Calculated properties

FeAl<sub>2</sub>F<sub>9</sub> (space group P-3m1, No. 164) / r²SCAN+U / calculated min. direct gap 4.26 eV
CuIn<sub>2</sub>PSe<sub>2</sub> (space group I-4m2, No. 119) / r²SCAN+rVV10 / bulk modulus K 66 GPa
TaVIr2Si2 (space group Pm) / r²SCAN / volume per atom 16 Å³ per atom
Sc<sub>3</sub>Ga<sub>4</sub>Al<sub>2</sub> (space group C2/m, No. 12) / r²SCAN / wavelength of the reflectance dip 510 nm / reflectivity at the dip wavelength 51 %
Pd<sub>5</sub>Ge (space group C2/m, No. 12) / r²SCAN / bulk modulus K 171 GPa
Ta<sub>3</sub>VMo<sub>2</sub> (space group P4/mmm, No. 123) / r²SCAN / calculated E<sub>gap</sub> with SO coupling 0.00 eV
MnPt<sub>9</sub>Zn<sub>2</sub> (space group P4/mmm, No. 123) / r²SCAN / E<sub>form</sub> -0.4 eV per atom
HfZrSb (space group Pnma, No. 62) / r²SCAN / E<sub>form</sub> -0.6 eV per atom
K3CaHP2O8 (space group C2/m) / r²SCAN / average QTAIM charge of K 0.87 e / average QTAIM charge of Ca 1.65 e / average QTAIM charge of H 0.64 e / average QTAIM charge of P 3.86 e / average QTAIM charge of O -1.58 e
Rb<sub>2</sub>GdTmO<sub>4</sub> (space group P-3m1, No. 164) / r²SCAN (remark: 4f levels left out) / calculated min. direct gap 4.07 eV
Fe<sub>2</sub>RhPt<sub>4</sub>Cu (space group P4mm, No. 99) / r²SCAN / Fe 3d electron count per atom (filled states) 6.5 / occupied Fe 3d band centre relative to E<sub>F</sub> -3.35 eV / Rh 4d electron count per atom (filled states) 8.2 / occupied Rh 4d band centre relative to E<sub>F</sub> -2.79 eV / Pt 5d electron count per atom (filled states) 9.0 / occupied Pt 5d band centre relative to E<sub>F</sub> -3.61 eV
C<sub>4</sub>H<sub>6</sub>CdN<sub>8</sub>S<sub>2</sub> (space group P2<sub>1</sub>/c, No. 14) / r²SCAN+rVV10 / elastic stiffness C44 15.6 GPa / elastic stiffness C55 11.6 GPa / elastic stiffness C66 13.1 GPa / elastic stiffness C15 -4.1 GPa / elastic stiffness C25 1.9 GPa / elastic stiffness C35 -2.9 GPa
Ba<sub>4</sub>Ir<sub>3</sub>NbO<sub>12</sub> (space group R-3m, No. 166) / r²SCAN / m<sub>e</sub>* in the ab plane 1.5 m_0 / electron m* (∥ c) 0.35 m_0
Y<sub>4</sub>C<sub>2</sub>SeS (space group P-6m2, No. 187) / r²SCAN shifted to the HSE06 gap / calculated absorption onset energy minus bandgap 0.43 eV / direct absorption edge (α = 10 μm⁻¹) 1.25 eV / α<sub>dir</sub>(589 nm) 19 per μm / theoretical maximum power conversion efficiency of a 0.5 μm thick solar cell from direct absorption 13.1 %
ScRu<sub>2</sub>Si (space group Fm-3m, No. 225) / r²SCAN / perceptual lightness L* 74 / CIELAB red-green coordinate a* -9 / b* coordinate in CIELAB colour space 5 / CIE 1976 a,b chroma 10
Au<sub>2</sub>Ga<sub>2</sub>Se<sub>3</sub>S (space group C2, No. 5) / r²SCAN / hull distance 71 meV atom⁻¹ / E<sub>coh</sub> 3.31 eV per atom / density 6.94 g cm⁻³ / formation energy E<sub>f</sub> calculated with spin–orbit coupling (SOC) -0.413 eV per atom
La<sub>3</sub>Pt<sub>3</sub>Ga (space group C2/m, No. 12) / r²SCAN / volume per atom 24 Å³ per atom
Rb<sub>10</sub>Te<sub>4</sub>S (space group I4/m, No. 87) / r²SCAN+rVV10 / volume per atom 48 Å³ per atom
antiperovskite copper palladium nitride / r²SCAN / volume per atom 11 Å³ per atom
Rh<sub>5</sub>SnSi (space group P4/mmm, No. 123) / r²SCAN / reflectivity for light of wavelength 450 nm 59 % / reflectivity for light of wavelength 550 nm 56 % / reflectivity for light of wavelength 633 nm 62 % / reflectivity for light of wavelength 650 nm 62 %
Tl2UTe2O8 (space group P-1) / r²SCAN / O 2p electron count per atom (filled states) 4.7 / occupied O 2p band center relative to the valence band maximum -2.57 eV
TlAg(CO3)2 (space group R-3) / r²SCAN / mean Tl Bader volume 15.8 Å3 / mean Ag Bader volume 18.7 Å3 / mean C Bader volume 3.3 Å3 / mean O Bader volume 13.7 Å3
Mg<sub>8</sub>Pt<sub>2</sub>Zn (space group Immm, No. 71) / r²SCAN / PDOS(E<sub>F</sub>) of platinum 5d orbitals per eV per atom of Pt 0.12 / PDOS(E<sub>F</sub>) of zinc 3d orbitals per eV per atom of Zn 0.005
CuCd<sub>2</sub>V<sub>2</sub>O<sub>8</sub> (space group P-1, No. 2) / r²SCAN+U / mean Cu Bader volume 11.9 Å3 / mean Cd Bader volume 14.6 Å3 / mean V Bader volume 7.2 Å3 / mean O Bader volume 14.3 Å3